Calculated properties

K2MnZnF6 (space group P4/mmm)
functional: r2SCAN
net magnetic moment μ: 0.00 Bohr magnetons per atom